Simulation summary

Formula & Space group & Case & Method & Lattice constant a [Å] & Lattice constant b [Å] & Lattice constant c [Å] & Density [g/cm³] & Mean distance to the nearest neighbour [Å] & Shortest distance from Ge to its first shell of neighbours [Å] \\
\hline
ordered Sn$_{0.5}$Ge$_{0.5}$ & Imm2 & +2.4% biaxial strain in the (100) plane & DFT (PBEsol) & 4.234 & 4.428 & 31.38 & 5.400 & 2.632 & 2.537 \\